At the r²SCAN level, Co2Ni2PdAs (space group Cmcm) shows a bulk modulus B0 of 188 GPa.
According to r²SCAN, Zn2Sr3O5 (space group Cmcm, no. 63) has a theoretical Eg of 1.8 eV.